With DFT-HSE06, we obtain for N on O's site with added H near the interface of amorphous Al2O3 on amorphous InGa3Zn2O8 (0.2 Å into the amorphous InGa3Zn2O8 from interface 1) (remark: one site in one model; includes a wider rearrangement of the stack; an unsure charge correction; the passivant doesn't stay bonded at the defect; its depth differs with its charge; not checked against measurements) an E<sub>bind</sub> (> 0 if bound) relative to interstitial H 5.5 Å into amorphous InGa<sub>3</sub>Zn<sub>2</sub>O<sub>8</sub>, E<sub>F</sub> at mid-gap (a-InGa<sub>3</sub>Zn<sub>2</sub>O<sub>8</sub>) of 0.25 eV.